When BiSbSe3 (Pnma, orthorhombic) is calculated with r²SCAN+rVV10, the mean on site force constant (Bi) is 92 N/m, the mean on site force constant (Sb) is 90 N/m and the mean on site force constant (Se) is 79 N/m.